According to DFT (r2SCAN), the In-on-Al or In-on-Ga substitutional defect at the interface of AlAs on (001) GaAs (1.56×10¹⁴ per cm²) has an E_rel (Ga site, GaAs interior, main interface site = 0) of 0.05 eV, a relative energy when substituting for Ga in the 8th GaAs atomic layer (main interface site = 0) of 0.05 eV, an impurity energy on the Ga sublattice in the fourth atomic plane of GaAs, referenced to the principal interfacial site of 0.06 eV, a substitutional impurity energy on the gallium site in the second atomic plane of GaAs, referenced to the principal interface site of 0.02 eV, a site energy w.r.t. the main interface site (substituting for Al, 1st AlAs atomic layer) of 0.00 eV and an E_rel (Al site, AlAs interior, main interface site = 0) of -0.01 eV.

At the DFT (r2SCAN) level, C in place of Ge or Si at the interface of NiSi0.5Ge0.5(010) on Si0.5Ge0.5(001) (1.62×10¹⁴ per cm²) (remark: another sort of site lies lower; an idealized interface; this method failed its lab check) shows an E_rel (Ge site, Si0.5Ge0.5 interior, main interface site = 0) of 0.83 eV, an E_rel (Si site, Si0.5Ge0.5 interior, main interface site = 0) of 0.82 eV, an energy at the Ge site in the seventh atomic layer of Si0.5Ge0.5 relative to the main interface site of 0.83 eV, a relative energy ΔE at the substitutional Si site in the third atomic layer of Si0.5Ge0.5 (main interface site taken as zero) of 0.63 eV, a substitutional impurity energy on the silicon site in the second atomic plane of Si0.5Ge0.5, referenced to the principal interface site of 0.69 eV and a site energy w.r.t. the main interface site (substituting for Ge, 1st Si0.5Ge0.5 atomic layer) of 0.69 eV.

At the hybrid DFT (HSE06) level, Sn substituting for In at the TiN(001)/InP(001) interface (1.43×10¹⁴ per cm²) (remark: an idealized interface; the same calculation in r2SCAN failed its lab check on Si and Ge) shows an E_rel (In site, InP interior, main interface site = 0) of 0.60 eV, an impurity energy on the In sublattice in the fourth atomic plane of InP, referenced to the principal interfacial site of 0.24 eV and a substitutional impurity energy on the indium site in the second atomic plane of InP, referenced to the principal interface site of 0.00 eV.

At the hybrid DFT (HSE06) level, Cl interstitial at the PtSi/Si interface with PtSi(001) ∥ Si(001) (0.84×10¹⁴ per cm²) (remark: another sort of site lies lower; an idealized interface; the same calculation in r2SCAN failed its lab check) shows an energy difference, interstitial in the Si interior minus principal interface site of 3.04 eV, an energy at an interstitial site in the interface with respect to the main interfacial site of 0.00 eV, a substitutional site energy on the Pt site at the interface, relative to the main interface site of -0.22 eV and an energy of an interstitial in bulk PtSi relative to the main interface site of 4.94 eV.

At the DFT (r2SCAN) level, interfacial As-site Bi in the AlAs/GaAs(001) heterostructure (1.56×10¹⁴ per cm²) shows an E_rel (As site, GaAs interior, main interface site = 0) of -0.01 eV, an energy at the As site in the seventh atomic layer of GaAs relative to the main interface site of -0.01 eV, a relative energy ΔE at the substitutional As site in the third atomic layer of GaAs (main interface site taken as zero) of 0.00 eV, a site energy w.r.t. the main interface site (substituting for As, 1st GaAs atomic layer) of 0.19 eV, a substitutional impurity energy on the arsenic site in the second atomic plane of AlAs, referenced to the principal interface site of 0.37 eV and an E_rel (As site, AlAs interior, main interface site = 0) of 0.38 eV.

At the hybrid DFT (HSE06) level, TiSi(101) film on Si(001) substrate, La on the Ti site at the interface (1.69×10¹⁴ per cm²) (remark: another sort of site lies lower; an idealized interface; the same calculation in r2SCAN failed its lab check) shows a site energy w.r.t. the main interface site (substituting for Si, 1st TiSi atomic layer) of -0.48 eV, a site energy w.r.t. the main interface site (substituting for Ti, 1st TiSi atomic layer) of 0.00 eV and an E_rel (Ti site, TiSi interior, main interface site = 0) of 1.37 eV.

At the hybrid DFT (HSE06) level, Te substituting for Ge at the NiGe(001)/Ge(001) interface (1.03×10¹⁴ per cm²) (remark: the contact is strongly strained; an idealized interface; the same calculation in r2SCAN failed its lab check) shows a relative energy when substituting for Ge in the bulk-like region of Ge (main interface site = 0) of 2.56 eV, an energy difference ΔE (substitutional site in the 3rd Ge atomic plane minus main interfacial site) of 0.75 eV, a site energy w.r.t. the main interface site (substitutional, 1st Ge atomic layer) of 0.10 eV, a relative energy ΔE at the substitutional Ge site in the third atomic layer of NiGe (main interface site taken as zero) of 0.00 eV and an E_rel (Ge site, NiGe interior, main interface site = 0) of 1.28 eV.

According to hybrid DFT (HSE06), Ga_Si at the C54-TiSi2(111)/Si(001) interface (1.12×10¹⁴ per cm²) (remark: an idealized interface; the same calculation in r2SCAN failed its lab check) has a relative energy when substituting for Si in the bulk-like region of Si (main interface site = 0) of 1.18 eV, an energy difference ΔE (substitutional site in the 3rd Si atomic plane minus main interfacial site) of 0.37 eV, a solute energy relative to the main interface site (Si site, second atomic layer on the Si side) of 0.06 eV, a site energy w.r.t. the main interface site (substitutional, 1st Si atomic layer) of 0.00 eV and a site energy of the impurity at a bulk Si lattice site in C54-phase TiSi2 with respect to the main interface site of 0.80 eV.

At the DFT (r2SCAN) level, the Te-on-As or Te-on-P substitutional defect at the interface of In0.5Ga0.5P on (001) GaAs (1.56×10¹⁴ per cm²) shows an E_rel (As site, GaAs interior, main interface site = 0) of 0.02 eV, an energy at the As site in the seventh atomic layer of GaAs relative to the main interface site of 0.02 eV, a relative energy ΔE at the substitutional As site in the third atomic layer of GaAs (main interface site taken as zero) of 0.01 eV, a site energy w.r.t. the main interface site (substituting for As, 1st GaAs atomic layer) of 0.00 eV, a substitutional impurity energy on the phosphorus site in the second atomic plane of In0.5Ga0.5P, referenced to the principal interface site of 0.00 eV and an E_rel (P site, In0.5Ga0.5P interior, main interface site = 0) of -0.01 eV.

According to DFT (r2SCAN), As in place of Si at the interface of CoSi2(111) on Si(111), type B (1.95×10¹⁴ per cm²) (remark: the contact is strongly strained; an idealized interface; this method failed its lab check) has an E_rel (Si site, CoSi2 interior, main interface site = 0) of 1.02 eV.

At the hybrid DFT (HSE06) level, substitutional C on the N site at the HfN(111)/GaN(0001) interface (2.85×10¹⁴ per cm²) (remark: a lone dopant may differ; an idealized interface; the same calculation in r2SCAN failed its lab check on Si and Ge) shows an E_rel (N site, GaN interior, main interface site = 0) of 2.28 eV, an impurity energy on the N sublattice in the fourth atomic plane of GaN, referenced to the principal interfacial site of 1.77 eV, a relative energy ΔE at the substitutional N site in the third atomic layer of HfN (main interface site taken as zero) of 0.00 eV and an E_rel (N site, HfN interior, main interface site = 0) of -0.32 eV.

At the hybrid DFT (HSE06) level, Ga in place of Si at the interface of PtSi(110) on Si(111) (1.3×10¹⁴ per cm²) (remark: an idealized interface; the same calculation in r2SCAN failed its lab check) shows a relative energy when substituting for Si in the bulk-like region of Si (main interface site = 0) of 1.48 eV, an energy difference ΔE (substitutional site in the 3rd Si atomic plane minus main interfacial site) of 1.14 eV, a site energy w.r.t. the main interface site (substituting for Si, 1st PtSi atomic layer) of 0.00 eV and an E_rel (Si site, PtSi interior, main interface site = 0) of 0.12 eV.

At the hybrid DFT (HSE06) level, B segregated at the SiO2/Si(111) interface on the Si site, graded interface model (1.95×10¹⁴ per cm²) (remark: a nearly equal site gives another shift; energies inside the insulator are largely the cost of charging the slab; an idealized interface; this method failed its lab check) shows a relative energy when substituting for Si in the bulk-like region of Si (main interface site = 0) of 0.11 eV, an energy difference ΔE (substitutional site in the 3rd Si atomic plane minus main interfacial site) of 0.00 eV and a solute energy relative to the main interface site (Si site, second atomic layer on the Si side) of 0.10 eV.

According to DFT (r2SCAN), P in place of Ge or Si at the interface of Ge on Si(110) (1.59×10¹⁴ per cm²) has a relative energy when substituting for Ge in the bulk-like region of Ge (main interface site = 0) of 0.07 eV.

At the DFT (r2SCAN) level, Al in place of Si at the interface of C54-TiSi2(111) on Si(001) (1.12×10¹⁴ per cm²) (remark: an idealized interface; this method failed its lab check) shows a relative energy when substituting for Si in the bulk-like region of Si (main interface site = 0) of 1.32 eV, a ΔE (substituting for Si in Si atomic layer 7, with respect to the main interfacial site) of 1.20 eV, an energy difference ΔE (substitutional site in the 3rd Si atomic plane minus main interfacial site) of 0.57 eV, a solute energy relative to the main interface site (Si site, second atomic layer on the Si side) of 0.22 eV, a site energy w.r.t. the main interface site (substitutional, 1st Si atomic layer) of 0.00 eV and a substitutional impurity energy on the Ti site in the second atomic layer of C54-TiSi2, relative to the main interface site of -0.04 eV.

According to hybrid DFT (HSE06), Zn_Ga at the interface of Al(001) with As-terminated GaAs(001) (1.56×10¹⁴ per cm²) (remark: an idealized interface; the same calculation in r2SCAN failed its lab check on Si and Ge) has an E_rel (Ga site, GaAs interior, main interface site = 0) of 0.54 eV, an impurity energy on the Ga sublattice in the fourth atomic plane of GaAs, referenced to the principal interfacial site of 0.23 eV and a substitutional impurity energy on the gallium site in the second atomic plane of GaAs, referenced to the principal interface site of 0.00 eV.

According to DFT (r2SCAN), Si substituting for Ge at the Y3Ge5(0001)/Ge(111) interface (1.2×10¹⁴ per cm²) (remark: an idealized interface; this method failed its lab check) has an E_rel (Ge site, Y3Ge5 interior, main interface site = 0) of 0.02 eV.

At the DFT (r2SCAN) level, Fe in place of Ga or In at the interface of In0.5Ga0.5P on GaAs(001) (1.56×10¹⁴ per cm²) shows an E_rel (Ga site, GaAs interior, main interface site = 0) of 0.16 eV, a relative energy when substituting for Ga in the 8th GaAs atomic layer (main interface site = 0) of 0.16 eV, an impurity energy on the Ga sublattice in the fourth atomic plane of GaAs, referenced to the principal interfacial site of 0.16 eV, a substitutional impurity energy on the gallium site in the second atomic plane of GaAs, referenced to the principal interface site of 0.12 eV, a site energy w.r.t. the main interface site (substituting for In, 1st In0.5Ga0.5P atomic layer) of 0.09 eV and a site energy w.r.t. the main interface site (substituting for Ga, 1st In0.5Ga0.5P atomic layer) of 0.00 eV.

At the DFT (r2SCAN) level, Al substituting for Si at the TiSi(001)/Si(111) interface (1.95×10¹⁴ per cm²) (remark: a nearly equal site gives another shift; the contact is strongly strained; an idealized interface; this method failed its lab check) shows a relative energy when substituting for Si in the bulk-like region of Si (main interface site = 0) of 0.94 eV, an energy change on moving the solute from the main interface site to a substitutional site in the 6th Si atomic layer of 0.86 eV, an energy difference ΔE (substitutional site in the 3rd Si atomic plane minus main interfacial site) of 0.49 eV, a solute energy relative to the main interface site (Si site, second atomic layer on the Si side) of 0.00 eV, a site energy w.r.t. the main interface site (substitutional, 1st Si atomic layer) of 0.23 eV and a substitutional impurity energy on the silicon site in the second atomic plane of TiSi, referenced to the principal interface site of 0.10 eV.

According to hybrid DFT (HSE06), PtSi(110) film on Si(111) substrate, Co on the Pt site at the interface (1.3×10¹⁴ per cm²) (remark: an idealized interface; the same calculation in r2SCAN failed its lab check) has a substitutional impurity energy on the platinum site in the second atomic plane of PtSi, referenced to the principal interface site of 0.00 eV and an E_rel (Pt site, PtSi interior, main interface site = 0) of -0.36 eV.

According to hybrid DFT (HSE06), interfacial S occupying the N site at the Pt(311)/GaN(10-10) contact (2.02×10¹⁴ per cm²) (remark: a lone dopant may differ; an idealized interface; the same calculation in r2SCAN failed its lab check on Si and Ge) has an E_rel (N site, GaN interior, main interface site = 0) of 2.74 eV, a relative energy ΔE at the substitutional N site in the third atomic layer of GaN (main interface site taken as zero) of 0.94 eV and a site energy w.r.t. the main interface site (substituting for N, 1st GaN atomic layer) of 0.00 eV.

At the DFT (r2SCAN) level, As segregated at the SiO2/Si(111) interface on the Si site, graded interface model (1.95×10¹⁴ per cm²) (remark: a nearly equal site gives another shift; energies inside the oxide are probably several eV too high; an idealized interface; this method failed its lab check) shows a relative energy when substituting for Si in the bulk-like region of Si (main interface site = 0) of 0.01 eV, an energy change on moving the solute from the main interface site to a substitutional site in the 6th Si atomic layer of 0.05 eV, an energy difference ΔE (substitutional site in the 3rd Si atomic plane minus main interfacial site) of 0.01 eV, a site energy w.r.t. the main interface site (substitutional, 1st Si atomic layer) of 1.48 eV, a solute energy relative to the main interface site (Si site, second atomic layer on the Si side) of 0.00 eV and an E_rel (Si site, SiO2 interior, main interface site = 0) of 6.21 eV.

According to DFT (r2SCAN), Al substituting for Ge or Si at the interface of Ge grown on Si0.25Ge0.75(001) (1.59×10¹⁴ per cm²) (remark: the alloy is an ordered stand-in) has an E_rel (Ge site, Si0.25Ge0.75 interior, main interface site = 0) of 0.14 eV, an E_rel (Si site, Si0.25Ge0.75 interior, main interface site = 0) of 0.13 eV, an energy at the Si site in the sixth atomic layer of Si0.25Ge0.75 relative to the main interface site of 0.13 eV, a relative energy ΔE at the substitutional Ge site in the third atomic layer of Si0.25Ge0.75 (main interface site taken as zero) of 0.12 eV, a substitutional impurity energy on the germanium site in the second atomic plane of Si0.25Ge0.75, referenced to the principal interface site of 0.11 eV and a site energy w.r.t. the main interface site (substituting for Ge, 1st Si0.25Ge0.75 atomic layer) of 0.09 eV.

According to hybrid DFT (HSE06), the In0.25Ga0.75N/GaN(0001) heterojunction with an interfacial Cl interstitial (2.85×10¹⁴ per cm²) has an energy of an interstitial in bulk GaN relative to the main interface site of 1.11 eV, an energy at an interstitial site in the interface with respect to the main interfacial site of 0.00 eV and an energy of an interstitial in bulk In0.25Ga0.75N relative to the main interface site of 0.28 eV.